Simulation summary

ωB97M-V//ωB97X-D3(BJ) gives the gas-phase ligand-exchange reaction MoOCl₄ + GeH₄ → MoH(O)Cl₃ + GeH₃Cl (remark: not checked against measurements) an enthalpy change of the reaction at 298 K of -25.5 kJ/mol, a ΔG_rxn (100 °C, 1 bar) of -37.6 kJ/mol, a ΔG_rxn (200 °C, 1 bar) of -40.9 kJ/mol, a ΔG_rxn (300 °C, 1 bar) of -44.3 kJ/mol and a ΔG_rxn (400 °C, 1 bar) of -47.6 kJ/mol.
PW6B95-D3(BJ)//ωB97X-D3(BJ) predicts that the gas-phase reaction SiClI₂CH₃ + HI → SiClI₃ + CH₄ has an enthalpy change of the reaction at 298 K of -62.6 kJ/mol.